Computed values

Task: estimate the transition-state theory on rev-vdW-DF2//r²SCAN+rVV10 result for the reaction [C4H9S]* + MoO2Cl2 → Cl* + [C4H9S]MoO2Cl at a full inhibitor layer of butanethiol (bound by BuSH + OH* → C4H9S* + H2O; 3.8 per nm²) on OH-covered m-HfO₂(-111) (terminal hydroxyls: 2.3 nm⁻², bridging hydroxyls: 2.3 nm⁻²) (surface cell area 1.31 nm², p = 10 Pa) (remark: not checked against measurements; in the adsorbed product the ligand only bridges to the surface; with estimated vibrations).
Answer: Arrhenius activation energy for desorption of the gaseous product at 400 °C 1.20 eV and decadic logarithm of the rate constant for release of the gaseous product from the surface in s⁻¹ at 400 °C 9.7

Q: What does transition-state theory on r²SCAN+rVV10 give for the reaction C10H23Si* + H2 → C10H24Si + H* at a full inhibitor layer of (dimethylamino)dimethyl(octyl)silane (bound by SiMe2(nOct)(NMe2) + H* → SiC10H23* + C2H7N; 2.8 per nm²) on amorphous SiO₂ with 4.1×10¹⁴ OH/cm² (surface cell area 1.45 nm², p = 10 Pa) (remark: this method missed its lab check on layers' densities and losses; one patch of a glass that a learned potential made; the reference surface relaxed to a lower form; the slab has a lower form)?
A: The Arrhenius activation energy for desorption of the gaseous product at 250 °C is 0.90 eV, the log10 of the pre-exponential factor for product desorption in s⁻¹ at 250 °C is 19.3 and the decadic logarithm of the rate constant for release of the gaseous product from the surface in s⁻¹ at 250 °C is 10.7.